DFT results

Task: estimate the DFT-LDA result for an ultrathin sheet of 1T-platinum(IV) selenide (P-3m1, #164) (3-layer slab).
Answer: DOS near EF (about ±0.2 eV) 0.267 states/eV per atom

Task: estimate the DFT-LDA result for the (100) facet of orthorhombic ZrTiSi2 (Pmn21, #31) (7.5-Å-thick slab).
Answer: DOS near EF (about ±0.2 eV) 0.605 states/eV per atom

Task: estimate the DFT (PBEsol) result for the (11-20) surface of Ti2CN (R-3m) (4.5 Å film).
Answer: DOS near EF (about ±0.2 eV) 0.421 states/eV per atom

Task: estimate the DFT (PBE) result for the (11-20) facet of trigonal ZrTaCN (P3m1, #156) (9.4-Å-thick slab).
Answer: DOS near EF (about ±0.2 eV) 0.431 states/eV per atom

Task: estimate the DFT (PBEsol) result for cubic palladium (Pd) (Fm-3m, #225).
Answer: DOS near EF (about ±0.2 eV) 2.119 states/eV per atom and avg. Fermi velocity vF 2.975 10⁵ m/s

Q: What does DFT (PBEsol) give for the (10-10) facet of δ′-niobium mononitride (P63/mmc, #194) (10.1-Å-thick slab)?
A: The DOS near EF (about ±0.2 eV) is 0.387 states/eV per atom.

Q: What does DFT (PBE) give for the (10-10) facet of hexagonal MoGe (P6/mmm, #191) (6.2-Å-thick slab)?
A: The DOS near EF (about ±0.2 eV) is 0.771 states/eV per atom.

Q: What does DFT-LDA give for KIn4 (I4/mmm)?
A: The DOS near EF (about ±0.2 eV) is 0.400 states/eV per atom.

Q: What does DFT (PBEsol) give for a (100) film of K2Au3 (about 7 Å thick, with Cu for the outermost Au) (remark: doubtful)?
A: The DOS near EF (about ±0.2 eV) is 0.347 states/eV per atom.

Task: estimate the PBE+D3(BJ) result for the (11-20) surface of Al2NP (R-3m) (6.3 Å film).
Answer: DOS near EF (about ±0.2 eV) 0.143 states/eV per atom

Q: What does DFT (PBE) give for the (111) facet of L12 ZrIr3 (Pm-3m, #221) (9.2-Å-thick slab)?
A: The DOS near EF (about ±0.2 eV) is 1.125 states/eV per atom.

Task: estimate the revPBE+D3(BJ) result for the (010) facet of orthorhombic Ba2Bi3 (Immm, #71) (7.8-Å-thick slab).
Answer: DOS near EF (about ±0.2 eV) 0.967 states/eV per atom